Within PET-OMat-S (machine-learned potential), a (101)-oriented tetragonal PtNi5 surface in P4/mmm (12.5 Å film) is found to have a surface formation energy of 2.1 J/m².